FrNa$_{2}$TaO$_{4}$ [I$\bar{4}$2m, tetragonal] was studied in r2SCAN meta-GGA, where its lowest optical phonon at the zone centre (negative if imaginary) equals 71.36 cm⁻¹.

Within GGA-PBEsol, BaCu3O4 [Cmmm] (+3% uniaxial strain along [001]) is found to have a lowest optical phonon at the zone centre (negative if imaginary) of 97.19 cm⁻¹.

Within GGA-PBEsol, LaTi$_{2}$Ge$_{4}$ [I4/mmm, tetragonal] is found to have a lowest optical phonon at the zone centre (negative if imaginary) of 65.97 cm⁻¹, a resistivity from phonons at 300 K (in the basal plane) of 43.27 μΩ cm, a resistivity from phonons at 300 K (along c) of 58.63 μΩ cm, an electron-phonon coupling constant λ of 0.492 and an electrons' mean free path at 300 K of 4.407 nm.

InAl$_{3}$P$_{2}$SbAs [Amm2, orthorhombic] (at 4.5 GPa) was studied in PET-MAD-S 1.6 (machine-learned potential), where its lowest optical phonon at the zone centre (negative if imaginary) equals 30.62 cm⁻¹.

CdHgZn$_{6}$S$_{8}$ [P3m1, trigonal] was studied in GGA-PBEsol, where its lowest optical phonon at the zone centre (negative if imaginary) equals 20.44 cm⁻¹.

Within SevenNet-0 (machine-learned potential), Co3Ru3MoTa [P4mm] is found to have a lowest optical phonon at the zone centre (negative if imaginary) of 86.49 cm⁻¹.

Sr$_{4}$Cd$_{4}$SiGe$_{3}$ [I4mm, tetragonal] (on the lattice of Ca4Cd4SiGe3) was studied in SevenNet-0 (machine-learned potential), where its lowest optical phonon at the zone centre (negative if imaginary) equals 48.70 cm⁻¹.

Within r2SCAN meta-GGA, V$_{4}$PdZn [P4/mmm, tetragonal] (on the lattice of V4NiZn) is found to have a lowest optical phonon at the zone centre (negative if imaginary) of 74.74 cm⁻¹.

Within HSE06 hybrid DFT, MoW$_{3}$ [Immm, orthorhombic] (on the lattice of TaW3) is found to have a lowest optical phonon at the zone centre (negative if imaginary) of 119.9 cm⁻¹.

Within r2SCAN meta-GGA, AuAl$_{3}$As$_{2}$Se$_{2}$ [P$\bar{4}$m2, tetragonal] is found to have a lowest optical phonon at the zone centre (negative if imaginary) of -30.56 cm⁻¹.

SnS$_{2}$ [Fd$\bar{3}$m, cubic] (+3.6% shear strain between [001] and [110]) was studied in r2SCAN meta-GGA, where its lowest optical phonon at the zone centre (negative if imaginary) equals 61.74 cm⁻¹, its mean electronic relative permittivity equals 6.389 and its long-wavelength refractive index (mean over directions) equals 2.528. In the lab, unstrained SnS2 (P-3m1) shows an electronic permittivity of 5.7 (along c, infrared reflectivity) and a refractive index of 2.85 (in the basal plane).

Within HSE06 hybrid DFT, RhCu$_{7}$ [Fm$\bar{3}$m, cubic] is found to have a lowest optical phonon at the zone centre (negative if imaginary) of 101.8 cm⁻¹.

Within GGA-PBEsol, chalcopyrite AgAlSe$_{2}$ [I$\bar{4}$2d, tetragonal] (at 0.5 GPa) is found to have a lowest optical phonon at the zone centre (negative if imaginary) of 22.73 cm⁻¹.

Within PET-OMat-S (machine-learned potential), Ti$_{2}$CuAl$_{3}$ [P3m1, trigonal] is found to have a lowest optical phonon at the zone centre (negative if imaginary) of 67.49 cm⁻¹.

Cs$_{4}$AuCuAs$_{2}$ [C2/m, monoclinic] (+1.5% uniaxial strain along [100], other dimensions held) was studied in GGA-PBEsol, where its lowest optical phonon at the zone centre (negative if imaginary) equals 34.11 cm⁻¹.

IrSnTe4 [C2/m] (+4.5% uniaxial strain along [001], other dimensions held) was studied in r2SCAN meta-GGA, where its lowest optical phonon at the zone centre (negative if imaginary) equals 61.05 cm⁻¹.